First-principles data

When a Ga atom (bonded to 5 O; 3.59 Å from the defect) at an O vacancy holding one H (charge +1; as H on metal; the missing O was bonded to 3 Ga; nearest metals Ga at 1.9 Å, Ga at 2.1 Å, Ga at 2.3 Å, In at 3.0 Å and Ga at 3.4 Å) in amorphous In-Ga mixed oxide with a molar In-to-Ga ratio of 1:5 is calculated with r²SCAN (remark: not checked against measurements; a learned potential made the glass; without the cell's charged background, about 0.2 eV higher per unit of positive charge; with the core hole its sign may differ), the initial-state chemical shift of the Ga 1s binding energy from its mean in the defect-free film is 0.33 eV and the initial-state gallium 1s core-electron binding energy minus that of the same atom without the defect is -0.02 eV.
When a Ga atom (bonded to 5 O; 2.92 Å from the defect) at interstitial H (charge -1; as H on metal; nearest metals Zn at 1.7 Å, Ga at 1.9 Å, Zn at 2.6 Å, Ga at 2.9 Å and In at 3.0 Å) in amorphous indium gallium zinc oxide with an atomic ratio of In:Ga:Zn = 1:2:1 is calculated with r²SCAN (remark: not checked against measurements; a learned potential made the glass; usually not the lowest form at this charge; includes a lasting rearrangement of the glass; without the cell's charged background, about 0.2 eV higher per unit of positive charge; with the core hole its sign may differ), the initial-state chemical shift of the Ga 1s binding energy from its mean in the defect-free film is -0.26 eV and the initial-state gallium 1s core-electron binding energy minus that of the same atom without the defect is -0.22 eV.
We ran r²SCAN on a Ga atom (bonded to 4 O; 3.94 Å from the defect) at interstitial H (charge -1; as H on metal; nearest metals Ga at 1.8 Å, In at 2.0 Å, In at 2.7 Å, In at 3.0 Å and Ga at 3.0 Å) in amorphous In-Ga-Zn oxide (In:Ga:Zn = 2:2:1) (remark: not checked against measurements; a learned potential made the glass; usually not the lowest form at this charge; without the cell's charged background, about 0.2 eV higher per unit of positive charge; with the core hole its sign may differ) and found that its initial-state chemical shift of the Ga 1s binding energy from its mean in the defect-free film is -0.36 eV and its initial-state gallium 1s core-electron binding energy minus that of the same atom without the defect is -0.20 eV.
When a Ga atom (bonded to 5 O; to 4 O without the defect; 3.28 Å from the defect) at an O vacancy (charge +2; the missing O was bonded to 2 Ga and 1 Zn; nearest metals Zn at 1.6 Å, Ga at 2.3 Å, Ga at 2.3 Å, Ga at 2.6 Å and Ga at 3.2 Å) in glassy InGaZnO₄ is calculated with r²SCAN (remark: not checked against measurements; a learned potential made the glass; without the cell's charged background, about 0.2 eV higher per unit of positive charge; with the core hole its sign may differ), the initial-state chemical shift of the Ga 1s binding energy from its mean in the defect-free film is 0.09 eV and the initial-state gallium 1s core-electron binding energy minus that of the same atom without the defect is 0.04 eV.
We ran r²SCAN on a Ga atom (bonded to 4 O; 3.73 Å from the defect) at interstitial H (charge +1; as a hydroxyl; nearest metals Ga at 2.4 Å, In at 2.6 Å, In at 2.9 Å, Zn at 3.0 Å and Ga at 3.1 Å) in amorphous indium gallium zinc oxide with an atomic ratio of In:Ga:Zn = 2:3:1 (remark: not checked against measurements; a learned potential made the glass; includes a lasting rearrangement of the glass; without the cell's charged background, about 0.2 eV higher per unit of positive charge; with the core hole its sign may differ) and found that its initial-state chemical shift of the Ga 1s binding energy from its mean in the defect-free film is 0.01 eV and its initial-state gallium 1s core-electron binding energy minus that of the same atom without the defect is 0.04 eV.
We ran r²SCAN on a Ga atom (bonded to 4 O; 3.28 Å from the defect) at an O vacancy holding two H (charge +2; as one H on metal and a hydroxyl; the missing O was bonded to 3 In and 1 Ga; nearest metals In at 2.1 Å, Ga at 2.1 Å, In at 2.4 Å, In at 2.6 Å and In at 3.3 Å) in amorphous In-Ga oxide (In:Ga = 2:1) (remark: not checked against measurements; a learned potential made the glass; without the cell's charged background, about 0.2 eV higher per unit of positive charge; with the core hole its sign may differ) and found that its initial-state chemical shift of the Ga 1s binding energy from its mean in the defect-free film is 0.16 eV and its initial-state gallium 1s core-electron binding energy minus that of the same atom without the defect is 0.05 eV.
When a Ga atom (bonded to 4 O; 2.47 Å from the defect) at an O vacancy holding two H (charge +2; as one H on metal and a hydroxyl; the missing O was bonded to 2 In, 1 Ga and 1 Zn; nearest metals Ga at 1.7 Å, In at 2.2 Å, Zn at 2.6 Å, In at 2.7 Å and Ga at 3.7 Å) in amorphous In-Ga-Zn oxide (In:Ga:Zn = 1:3:2) is calculated with r²SCAN (remark: not checked against measurements; a learned potential made the glass; without the cell's charged background, about 0.2 eV higher per unit of positive charge; with the core hole its sign may differ), the initial-state chemical shift of the Ga 1s binding energy from its mean in the defect-free film is 0.70 eV and the initial-state gallium 1s core-electron binding energy minus that of the same atom without the defect is 0.79 eV.
When a Ga atom (bonded to 6 O; 3.81 Å from the defect) at interstitial H (charge +1; as a hydroxyl; nearest metals Ga at 2.5 Å, Ga at 2.5 Å, Ga at 2.7 Å, Ga at 3.3 Å and Ga at 3.5 Å) in amorphous In-Ga oxide (In:Ga = 1:2) is calculated with r²SCAN (remark: not checked against measurements; a learned potential made the glass; without the cell's charged background, about 0.2 eV higher per unit of positive charge; with the core hole its sign may differ), the initial-state chemical shift of the Ga 1s binding energy from its mean in the defect-free film is -0.33 eV and the initial-state gallium 1s core-electron binding energy minus that of the same atom without the defect is 0.07 eV.
We ran r²SCAN on a Ga atom (bonded to 4 O; 1.64 Å from the defect) at an O vacancy (charge +2; the missing O was bonded to 3 In and 1 Ga; nearest metals Ga at 1.6 Å, In at 2.1 Å, In at 2.5 Å, In at 2.8 Å and In at 3.3 Å) in amorphous indium gallium zinc oxide with an atomic ratio of In:Ga:Zn = 4:1:1 (remark: not checked against measurements; a learned potential made the glass; without the cell's charged background, about 0.2 eV higher per unit of positive charge; with the core hole its sign may differ) and found that its initial-state chemical shift of the Ga 1s binding energy from its mean in the defect-free film is 0.25 eV and its initial-state gallium 1s core-electron binding energy minus that of the same atom without the defect is 0.40 eV.
When a Ga atom (bonded to 4 O; 3.90 Å from the defect) at an O vacancy (charge +2; the missing O was bonded to 2 Ga and 1 Zn; nearest metals Zn at 2.7 Å, Ga at 2.7 Å, Ga at 3.1 Å, Zn at 3.7 Å and Ga at 3.8 Å) in amorphous Ga-Zn oxide (Ga:Zn = 1:1) is calculated with r²SCAN (remark: not checked against measurements; a learned potential made the glass; without the cell's charged background, about 0.2 eV higher per unit of positive charge; with the core hole its sign may differ), the initial-state chemical shift of the Ga 1s binding energy from its mean in the defect-free film is 0.40 eV and the initial-state gallium 1s core-electron binding energy minus that of the same atom without the defect is 0.01 eV.
We ran r²SCAN on a Ga atom (bonded to 5 O; 3.26 Å from the defect) at interstitial H (charge +1; as a hydroxyl; nearest metals Zn at 2.4 Å, Ga at 2.5 Å, In at 2.6 Å, In at 2.9 Å and Ga at 3.0 Å) in amorphous indium gallium zinc oxide with an atomic ratio of In:Ga:Zn = 3:2:1 (remark: not checked against measurements; a learned potential made the glass; without the cell's charged background, about 0.2 eV higher per unit of positive charge; with the core hole its sign may differ) and found that its initial-state chemical shift of the Ga 1s binding energy from its mean in the defect-free film is 0.02 eV and its initial-state gallium 1s core-electron binding energy minus that of the same atom without the defect is 0.16 eV.
When a Ga atom (bonded to 5 O; 3.97 Å from the defect) at interstitial H (charge -1; as H on metal; nearest metals In at 1.8 Å, In at 2.2 Å, Ga at 2.9 Å, In at 3.0 Å and Zn at 3.7 Å) in amorphous indium gallium zinc oxide with an atomic ratio of In:Ga:Zn = 3:1:1 is calculated with r²SCAN (remark: not checked against measurements; a learned potential made the glass; usually not the lowest form at this charge; includes a lasting rearrangement of the glass; without the cell's charged background, about 0.2 eV higher per unit of positive charge; with the core hole its sign may differ), the initial-state chemical shift of the Ga 1s binding energy from its mean in the defect-free film is -0.03 eV and the initial-state gallium 1s core-electron binding energy minus that of the same atom without the defect is -0.09 eV.
When a Ga atom (bonded to 4 O; 3.44 Å from the defect) at an O vacancy holding one H (charge -1; as H on metal; the missing O was bonded to 1 In and 2 Zn; nearest metals Zn at 1.6 Å, Zn at 1.9 Å, In at 2.0 Å, Zn at 3.0 Å and Zn at 3.1 Å) in amorphous In-Ga-Zn oxide (In:Ga:Zn = 1:1:2) is calculated with r²SCAN (remark: not checked against measurements; a learned potential made the glass; it may ionize in a larger cell; metals trap two of the electrons, and in HSE06 such forms are almost never as stable as charge +1; without the cell's charged background, about 0.2 eV higher per unit of positive charge; with the core hole its sign may differ), the initial-state chemical shift of the Ga 1s binding energy from its mean in the defect-free film is 0.25 eV and the initial-state gallium 1s core-electron binding energy minus that of the same atom without the defect is -0.06 eV.
We ran r²SCAN on a Ga atom (bonded to 4 O; 3.51 Å from the defect) at an O vacancy (charge +2; the missing O was bonded to 3 In; nearest metals In at 2.3 Å, In at 2.5 Å, In at 2.6 Å, In at 2.6 Å and Ga at 3.5 Å) in amorphous In-Ga mixed oxide with a molar In-to-Ga ratio of 3:1 (remark: not checked against measurements; a learned potential made the glass; without the cell's charged background, about 0.2 eV higher per unit of positive charge; with the core hole its sign may differ) and found that its initial-state chemical shift of the Ga 1s binding energy from its mean in the defect-free film is 0.08 eV and its initial-state gallium 1s core-electron binding energy minus that of the same atom without the defect is 0.09 eV.
We ran r²SCAN on a Ga atom (bonded to 5 O; 3.34 Å from the defect) at an O vacancy (charge +2; the missing O was bonded to 4 Ga; nearest metals Ga at 2.1 Å, Ga at 2.2 Å, Ga at 2.3 Å, Ga at 2.4 Å and Ga at 3.3 Å) in glassy Ga₂O₃ (remark: not checked against measurements; a learned potential made the glass; without the cell's charged background, about 0.2 eV higher per unit of positive charge; with the core hole its sign may differ) and found that its initial-state chemical shift of the Ga 1s binding energy from its mean in the defect-free film is 0.44 eV and its initial-state gallium 1s core-electron binding energy minus that of the same atom without the defect is 0.21 eV.
We ran r²SCAN on a Ga atom (bonded to 5 O; 3.99 Å from the defect) at an O vacancy holding two H (charge 0; as two H on metals; the missing O was bonded to 1 Ga and 2 Zn; nearest metals Zn at 1.8 Å, Zn at 1.9 Å, Ga at 2.4 Å, Zn at 3.3 Å and Ga at 3.3 Å) in amorphous In-Ga-Zn oxide (In:Ga:Zn = 1:1:4) (remark: not checked against measurements; a learned potential made the glass; with the core hole its sign may differ) and found that its initial-state chemical shift of the Ga 1s binding energy from its mean in the defect-free film is -0.38 eV and its initial-state gallium 1s core-electron binding energy minus that of the same atom without the defect is -0.05 eV.
When a Ga atom (bonded to 4 O; to 5 O without the defect; 2.51 Å from the defect) at an O vacancy (charge +2; the missing O was bonded to 2 In and 1 Ga; nearest metals Ga at 2.5 Å, In at 2.5 Å, In at 2.6 Å, Ga at 2.7 Å and In at 3.4 Å) in amorphous In-Ga mixed oxide with a molar In-to-Ga ratio of 1:1 is calculated with r²SCAN (remark: not checked against measurements; a learned potential made the glass; without the cell's charged background, about 0.2 eV higher per unit of positive charge; with the core hole its sign may differ), the initial-state chemical shift of the Ga 1s binding energy from its mean in the defect-free film is 0.60 eV and the initial-state gallium 1s core-electron binding energy minus that of the same atom without the defect is 0.37 eV.
We ran r²SCAN on a Ga atom (bonded to 4 O; 2.27 Å from the defect) at an O vacancy (charge +2; the missing O was bonded to 3 Ga; nearest metals Ga at 2.3 Å, Ga at 2.3 Å, Ga at 2.6 Å, Ga at 2.8 Å and Ga at 3.5 Å) in amorphous Ga-Zn mixed oxide with a molar Ga-to-Zn ratio of 5:1 (remark: not checked against measurements; a learned potential made the glass; without the cell's charged background, about 0.2 eV higher per unit of positive charge; with the core hole its sign may differ) and found that its initial-state chemical shift of the Ga 1s binding energy from its mean in the defect-free film is 0.34 eV and its initial-state gallium 1s core-electron binding energy minus that of the same atom without the defect is 0.16 eV.
When a Ga atom (neighbours O at 1.85, 1.88 and 1.92 Å; H at 1.56 Å; nearest metal Zn at 2.88 Å; 1.56 Å from the defect) at interstitial H (charge -1; as H on metal; nearest metals Ga at 1.6 Å, Zn at 2.1 Å, In at 2.7 Å, Zn at 3.2 Å and Ga at 3.3 Å) in amorphous In-Ga-Zn oxide (In:Ga:Zn = 1:3:6) is calculated with r²SCAN (remark: not checked against measurements; a learned potential made the glass; usually not the lowest form at this charge; includes a lasting rearrangement of the glass; without the cell's charged background, about 0.2 eV higher per unit of positive charge; with the core hole its sign may differ), the initial-state chemical shift of the Ga 1s binding energy from its mean in the defect-free film is 0.27 eV and the initial-state gallium 1s core-electron binding energy minus that of the same atom without the defect is -0.04 eV.
We ran r²SCAN on a Ga atom (bonded to 4 O; to 5 O without the defect; 2.40 Å from the defect) at an O vacancy (charge +2; the missing O was bonded to 1 Ga and 3 Zn; nearest metals Zn at 2.1 Å, Zn at 2.2 Å, Zn at 2.3 Å, Ga at 2.4 Å and Zn at 3.5 Å) in amorphous Ga-Zn mixed oxide with a molar Ga-to-Zn ratio of 1:5 (remark: not checked against measurements; a learned potential made the glass; includes a lasting rearrangement of the glass; without the cell's charged background, about 0.2 eV higher per unit of positive charge; with the core hole its sign may differ) and found that its initial-state chemical shift of the Ga 1s binding energy from its mean in the defect-free film is 0.32 eV and its initial-state gallium 1s core-electron binding energy minus that of the same atom without the defect is 0.44 eV.
When a Ga atom (bonded to 4 O; 3.70 Å from the defect) at interstitial H (charge -1; as H on metal; nearest metals Ga at 1.9 Å, In at 2.0 Å, Zn at 2.5 Å, In at 3.0 Å and In at 3.1 Å) in amorphous In-Ga-Zn oxide (In:Ga:Zn = 2:1:1) is calculated with r²SCAN (remark: not checked against measurements; a learned potential made the glass; usually not the lowest form at this charge; without the cell's charged background, about 0.2 eV higher per unit of positive charge; with the core hole its sign may differ), the initial-state chemical shift of the Ga 1s binding energy from its mean in the defect-free film is -0.17 eV and the initial-state gallium 1s core-electron binding energy minus that of the same atom without the defect is -0.30 eV.
When a Ga atom (neighbours O at 1.87, 1.87, 1.98 and 2.12 Å; H at 1.73 Å; nearest metal Zn at 3.02 Å; 1.63 Å from the defect) at an O vacancy holding two H (charge +2; as one H on metal and a hydroxyl; the missing O was bonded to 3 Ga; nearest metals Ga at 1.6 Å, Ga at 2.0 Å, Ga at 2.3 Å, Zn at 3.1 Å and Ga at 3.2 Å) in amorphous Ga-Zn oxide (Ga:Zn = 2:1) is calculated with r²SCAN (remark: not checked against measurements; a learned potential made the glass; without the cell's charged background, about 0.2 eV higher per unit of positive charge; with the core hole its sign may differ), the initial-state chemical shift of the Ga 1s binding energy from its mean in the defect-free film is 0.97 eV and the initial-state gallium 1s core-electron binding energy minus that of the same atom without the defect is 1.17 eV.
When a Ga atom (neighbours O at 1.83, 1.96, 1.98 and 2.05 Å; H at 1.67 Å; nearest metal Zn at 2.99 Å; 1.67 Å from the defect) at an O vacancy holding one H (charge -1; as H on metal; the missing O was bonded to 3 Ga; nearest metals Ga at 1.8 Å, Ga at 2.0 Å, Ga at 2.3 Å, In at 2.8 Å and Ga at 2.9 Å) in amorphous In-Ga-Zn oxide (In:Ga:Zn = 1:4:1) is calculated with r²SCAN (remark: not checked against measurements; a learned potential made the glass; metals trap two of the electrons, and in HSE06 such forms are almost never as stable as charge +1; includes a lasting rearrangement of the glass; without the cell's charged background, about 0.2 eV higher per unit of positive charge; with the core hole its sign may differ), the initial-state chemical shift of the Ga 1s binding energy from its mean in the defect-free film is 0.61 eV and the initial-state gallium 1s core-electron binding energy minus that of the same atom without the defect is 0.41 eV.
When a Ga atom (bonded to 4 O; 3.50 Å from the defect) at an O vacancy holding two H (charge +2; as one H on metal and a hydroxyl; the missing O was bonded to 2 In and 1 Ga; nearest metals Ga at 1.8 Å, In at 2.2 Å, In at 2.4 Å, Ga at 3.4 Å and Zn at 3.5 Å) in amorphous indium gallium zinc oxide with an atomic ratio of In:Ga:Zn = 3:1:2 is calculated with r²SCAN (remark: not checked against measurements; a learned potential made the glass; without the cell's charged background, about 0.2 eV higher per unit of positive charge; with the core hole its sign may differ), the initial-state chemical shift of the Ga 1s binding energy from its mean in the defect-free film is 0.31 eV and the initial-state gallium 1s core-electron binding energy minus that of the same atom without the defect is 0.14 eV.